DFT results

HSE06-D3//r2SCAN+rVV10 gives Pt(MeCp)Me3 adsorbed on hydroxylated wurtzite ZnO(0001), with 5.6 bridging OH per nm² (coverage 0.92 per nm², intact) (remark: not checked against measurements; partly dissociated, with a bond stretched by over 18%; the slab has an unscreened polarization field; a bond of the surface opens) an E$_{slab}$+ads − E$_{slab}$ − E$_{ads}$,free of -1.51 eV. ωB97M-V//r2SCAN+rVV10 gives InMe3 adsorbed on chlorinated α-Al2O3(0001), with 5.1 terminal Cl and 5.1 bridging OH per nm² (molecular adsorption, coverage 0.73 nm⁻²) (remark: not checked against measurements; at best metastable, as a reacted form is lower in r2SCAN+rVV10) an E$_{slab}$+ads − E$_{slab}$ − E$_{ads}$,free of -0.52 eV. r2SCAN+rVV10//rev-vdW-DF2 gives NH3 adsorbed on Ru(0001) precovered with 3.1 Me-amd per nm² (1.59 nm² cell, Me-amd: N,N'-dimethylacetamidinate) (remark: the same calculation in rev-vdW-DF2 missed its lab check on clean surfaces) a chemisorption or physisorption energy (negative if bound) of -0.71 eV. rev-vdW-DF2 gives Sc(acac)3 adsorbed on Al/Sc-terminated Al3Sc(111) precovered with 15.3 Al per nm² (2.03 nm² cell, acac: acetylacetonate) (remark: this method missed its lab check on clean surfaces; the surface itself rearranges; an adsorbed state may be short-lived) a chemisorption or physisorption energy (negative if bound) of -2.09 eV. optB88-vdW//rev-vdW-DF2 gives Al(N(CH3)2)2(iPr-amd) adsorbed on Al/Cu-terminated η2-CuAl(001) (axes b < c < a) (iPr-amd: N,N'-diisopropylacetamidinate) (remark: the same calculation in rev-vdW-DF2 missed its lab check) a chemisorption or physisorption energy (negative if bound) of -2.76 eV and a formation energy relative to Al(s), CH$_{4}$(g), NH$_{3}$(g) and H$_{2}$(g) of 5.57 eV. rev-vdW-DF2 gives NO* on CH$_{2}$CHCHCH$_{2}$-precovered Mo(110), 1.8 CH$_{2}$CHCHCH$_{2}$ nm⁻² (slab area 1.12 × 10⁻¹⁴ cm² per cell) (remark: this method missed its lab check on clean surfaces; the layer rearranges into a lower form than its reference) a chemisorption or physisorption energy (negative if bound) of -3.91 eV and a shift in adsorption energy vs. the clean surface (positive if weaker) of -0.09 eV. rev-vdW-DF2 gives SiH$_{2}$Cl$_{2}$ on Ni/Si-terminated NiSi(111) with 1.7 preadsorbed CH$_{2}$CHCH$_{2}$ per nm² (slab area 1.16 × 10⁻¹⁴ cm² per cell) (remark: this method missed its lab check on clean surfaces) a chemisorption or physisorption energy (negative if bound) of -0.42 eV and a shift in adsorption energy vs. the clean surface (positive if weaker) of -0.02 eV. rev-vdW-DF2 gives Al(CH3CH(CH2)CH3)3 adsorbed on Al-terminated θ-CuAl2(001) precovered with 1.6 Me-amd per nm² (1.83 nm² cell, Me-amd: N,N'-dimethylacetamidinate) (remark: this method missed its lab check on clean surfaces) a chemisorption or physisorption energy (negative if bound) of -1.47 eV. optB88-vdW//rev-vdW-DF2 gives CH3 adsorbed on Al/Ni-terminated NiAl(110) precovered with 22.4 Ni per nm² (0.94 nm² cell) (remark: the same calculation in rev-vdW-DF2 missed its lab check on clean surfaces; the surface itself rearranges; the program warned about an electronic state; the layer rearranges into a lower form than its reference) a chemisorption or physisorption energy (negative if bound) of -2.39 eV and a shift in adsorption energy vs. the clean surface (positive if weaker) of -0.80 eV. rev-vdW-DF2 gives the CH$_{3}$C(CH$_{2}$)OH adsorbate on Ir(100) (remark: this method missed its lab check) a chemisorption or physisorption energy (negative if bound) of -1.83 eV and a formation energy w.r.t. CH$_{4}$(g) + H$_{2}$O(g) + H$_{2}$(g) of 1.52 eV. optB88-vdW//rev-vdW-DF2 gives CH3 adsorbed on Si-terminated PtSi(011) (axes b < a < c) precovered with 4.4 PF3 per nm² (slab area 1.58 × 10⁻¹⁴ cm² per cell) (remark: the same calculation in rev-vdW-DF2 missed its lab check on clean surfaces; the layer rearranges into a lower form than its reference; an adsorbed state may be short-lived; the search may have missed a lower arrangement of the layer) a chemisorption or physisorption energy (negative if bound) of -2.83 eV and a shift in adsorption energy vs. the clean surface (positive if weaker) of 0.16 eV. r2SCAN+rVV10 gives SiMe3(NMe2) adsorbed on bare monoclinic ZrO2(001) (molecular adsorption, coverage 0.93 nm⁻²) (remark: not checked against measurements; the surface is metastable, as it has a lower form; a bond of the surface opens) an E$_{slab}$+ads − E$_{slab}$ − E$_{ads}$,free of -1.76 eV. r2SCAN+rVV10 in VASP gives HBr/fluorinated rutile-GeO$_{2}$(110) (F_t 5.6 nm⁻², F_br 5.6 nm⁻²) (molecular adsorption, coverage 0.93 nm⁻²) (remark: not checked against measurements; depends on the slab's thickness) an E$_{slab}$+ads − E$_{slab}$ − E$_{ads}$,free of -0.27 eV. rev-vdW-DF2 gives W((CH3)3CN)2(N(CH3)2)2 adsorbed on Si-terminated tetragonal WSi2(112) (remark: this method missed its lab check) a chemisorption or physisorption energy (negative if bound) of -3.12 eV. HSE06-D3//r2SCAN+rVV10 predicts that CoCp(CO)2 adsorbed on Si(110), with one H on each top Si atom (molecular adsorption, coverage 0.80 nm⁻²) (remark: not checked against measurements) has an E$_{slab}$+ads − E$_{slab}$ − E$_{ads}$,free of -0.49 eV. ωB97M-V//r2SCAN+rVV10 gives Mo(CO)₆ on the chlorinated rutile TiO₂(110) surface carrying 2.6 terminal and 2.6 bridging Cl atoms per nm² (molecular adsorption, coverage 0.87 nm⁻²) (remark: not checked against measurements; depends on the slab's thickness) an E$_{slab}$+ads − E$_{slab}$ − E$_{ads}$,free of -0.96 eV. HSE06-D3//r2SCAN+rVV10 predicts that W(NtBu)2(NMe2)2 adsorbed on bare hexagonal La2O3(0001) (coverage 0.62 per nm², intact) (remark: not checked against measurements) has an E$_{slab}$+ads − E$_{slab}$ − E$_{ads}$,free of -2.63 eV. RPBE-D3//r2SCAN+rVV10 predicts that acetic acid adsorbed on GaN(0001), with three Cl for every four top Ga atoms (molecular adsorption, coverage 0.95 nm⁻²) (remark: not checked against measurements; the slab has an unscreened polarization field; a bond of the surface opens) has an E$_{slab}$+ads − E$_{slab}$ − E$_{ads}$,free of -0.38 eV. optB88-vdW//rev-vdW-DF2 gives N2 adsorbed on Si-terminated NbSi2(10-12) precovered with 5.9 N per nm² (1.53 nm² cell) (remark: the same calculation in rev-vdW-DF2 missed its lab check on clean surfaces; the surface itself rearranges; the layer rearranges into a lower form than its reference) a chemisorption or physisorption energy (negative if bound) of -0.18 eV and a shift in adsorption energy vs. the clean surface (positive if weaker) of 0.26 eV. RPBE//rev-vdW-DF2 gives RhCl(CO)$_{2}$ adsorbed on the mixed aluminum/rhodium-terminated (110) face of RhAl already covered with 5.9 chlorine atoms per square nanometer (slab area 1.01 × 10⁻¹⁴ cm² per cell) (remark: the same calculation in rev-vdW-DF2 missed its lab check on clean surfaces; an adsorbed state may be short-lived) a chemisorption or physisorption energy (negative if bound) of -0.21 eV. r2SCAN+rVV10//rev-vdW-DF2 gives TaCl$_{5}$ adsorbed on Si-terminated TaSi$_{2}$(10$\bar{1}$2) precovered with 6.5 I per nm² (slab area 1.53 × 10⁻¹⁴ cm² per cell) (remark: the same calculation in rev-vdW-DF2 missed its lab check on clean surfaces; the surface itself rearranges; an adsorbed state may be short-lived; the search may have missed a lower arrangement of the layer) a chemisorption or physisorption energy (negative if bound) of -0.59 eV. r2SCAN+rVV10//rev-vdW-DF2 gives H$_{2}$ adsorbed on silicon-terminated Mo$_{3}$Si(110) after deposition of 14.8 at./nm² of silicon (slab area 1.35 × 10⁻¹⁴ cm² per cell) (remark: the same calculation in rev-vdW-DF2 missed its lab check on clean surfaces; the layer has a lower arrangement that the search missed) a chemisorption or physisorption energy (negative if bound) of -0.06 eV. r2SCAN+rVV10 predicts that W(CO)6 adsorbed on bare bixbyite Y2O3(111) (coverage 0.52 per nm², intact) (remark: not checked against measurements) has an E$_{slab}$+ads − E$_{slab}$ − E$_{ads}$,free of -2.13 eV. HSE06-D3//r2SCAN+rVV10 gives PH$_{3}$ on amorphous Si$_{3}$N$_{4}$ (4.3 F and 4.3 NH per nm²) (molecular adsorption, coverage 0.86 nm⁻²) (remark: not checked against measurements; one small patch, and a learned potential made the glass; the surface is metastable, as it has a lower form) an E$_{slab}$+ads − E$_{slab}$ − E$_{ads}$,free of -0.44 eV. rev-vdW-DF2 predicts that Ru(acac)2(CO)2 adsorbed on Al/Ru-terminated RuAl(110) (acac: acetylacetonate) (remark: this method missed its lab check) has a chemisorption or physisorption energy (negative if bound) of -3.11 eV and a formation energy relative to Ru(s), CH$_{4}$(g), H$_{2}$O(g) and H$_{2}$(g) of 11.30 eV. rev-vdW-DF2 predicts that CoCp(CO)2 adsorbed on bare Pt(111) (coverage 0.94 per nm², intact) (remark: the same calculation in r2SCAN+rVV10 missed its lab check) has an E$_{slab}$+ads − E$_{slab}$ − E$_{ads}$,free of -2.72 eV. r2SCAN+rVV10 gives CH4 adsorbed on fluorinated MgO(111), with 13.1 bridging F per nm² (coverage 1.09 per nm², intact) (remark: not checked against measurements) an E$_{slab}$+ads − E$_{slab}$ − E$_{ads}$,free of -0.10 eV. optB88-vdW//rev-vdW-DF2 predicts that Co(tmeda)Cl2 adsorbed on Si-terminated CoSi2(111) precovered with 6.1 Co per nm² (1.49 nm² cell, tmeda: tetramethylethylenediamine) (remark: the same calculation in rev-vdW-DF2 missed its lab check on clean surfaces; an adsorbed state may be short-lived) has a chemisorption or physisorption energy (negative if bound) of -2.63 eV. rev-vdW-DF2//r2SCAN+rVV10 gives C2H6 adsorbed on bare rutile SnO2(110) (coverage 0.78 per nm², intact) (remark: depends on the slab's thickness) an E$_{slab}$+ads − E$_{slab}$ − E$_{ads}$,free of -0.42 eV. r2SCAN+rVV10//rev-vdW-DF2 predicts that TaBr5 adsorbed on Al-terminated Al3Ta(110) precovered with 17.2 H per nm² (1.4 nm² cell) (remark: the same calculation in rev-vdW-DF2 missed its lab check on clean surfaces; the surface itself rearranges; the layer rearranges into a higher form than its reference, and a lower one may exist; it may split as it lands; the search may have missed a lower arrangement of the layer; may include a further rebuilding of the surface) has a chemisorption or physisorption energy (negative if bound) of -1.49 eV and a shift in adsorption energy vs. the clean surface (positive if weaker) of 1.15 eV. rev-vdW-DF2 gives Al(CH3CH(CH2)CH3)2(CH3O) adsorbed on Al-terminated D023-ZrAl3(110) (remark: this method missed its lab check; some starts fell apart, so it may be short-lived) a chemisorption or physisorption energy (negative if bound) of -2.20 eV and a formation energy relative to Al(s), CH$_{4}$(g), H$_{2}$O(g) and H$_{2}$(g) of 3.34 eV. r2SCAN+rVV10//rev-vdW-DF2 gives atomic Br adsorbed on Al-terminated γ-TiAl(110) precovered with 7.3 Br per nm² (slab area 1.37 × 10⁻¹⁴ cm² per cell) (remark: the same calculation in rev-vdW-DF2 missed its lab check on clean surfaces; the surface itself rearranges; an adsorbed state may be short-lived; the layer has a lower arrangement that the search missed; may include a further rebuilding of the surface; the slab's lower magnetic state isn't used) a chemisorption or physisorption energy (negative if bound) of -3.34 eV.